Computed values

Q: What does DFT (LDA) give for the V-W-Sn compound V2W3Sn (space group Cmmm, #65) (remark: doubtful: it includes the strain energy of another functional's geometry)?
A: The E_mix (ref. V5Sn and W5Sn, both Cmmm) is 53.27 meV/atom.